compound  symmetry  system  method  result  measured
RbKZn2Sb2  P-3m1  -  vdW-DF3-opt2  formation energy from the elements -0.41 eV per atom  -
Nb4GaSi  No. 97  -  DFT-PBEsol  elastic constant C33 299.9 GPa; elastic constant C44 134.9 GPa; polycrystalline Poisson's ratio ν (Hill average) 0.260; polycrystalline longitudinal elastic wave velocity vl 6.541 km/s; aggregate shear-wave velocity VS 3.727 km/s; Debye temperature from elastic constants 486.1 K  -
rutile SnO2  P42/mnm  -1% biaxial strain in the (110) plane  DFT-r2SCAN  length of lattice vector a 4.752 Å; unit cell dimension c 3.176 Å; ρ 6.981 g/cm^3; nearest-neighbor distance averaged over all atoms 2.049 Å; shortest Sn–X distance (X in the first shell) 2.039 Å; distance from Sn to its farthest first-shell neighbor 2.065 Å  unstrained SnO2 (tetragonal, P42/mnm): a = 4.737, c = 3.186 Å, density 6950 kg/m³ (293 K)
GaAl3AsSb3  No. 156  +2.4% uniaxial strain along [0001]  optB88-vdW  average volume per atom 29.6 A^3/atom  -